Simulation summary

formula  functional  remark  per-path rate constant for adatom hopping on the terrace at 25 °C [s⁻¹]  per-path rate constant for adatom hopping on the terrace at 100 °C [s⁻¹]  per-path rate constant for adatom hopping on the terrace at 250 °C [s⁻¹]
single Sn atom adsorbed at the B step edge (triangular microfacet) of Pd(111)  transition-state theory on r²SCAN+rVV10 with PBEsol's prefactor  this method missed its lab check on barriers; the slab's magnetism may be an artefact  6.7e+09  2.1e+10  7.4e+10